First-principles data

rev-vdW-DF2 run on reaction TiCpNCl* → TiCpCl* + N* on N/Ti-terminated TiN(100) finished: stretched Ti-N bond length in the TS geometry (bond breaking) = 2.94 Å, imaginary frequency of the transition state (magnitude, rigid slab) = 107 cm-1, q_ads(TS), net Bader charge = -0.62 e, ZPE correction to E_a,fwd = -0.04 eV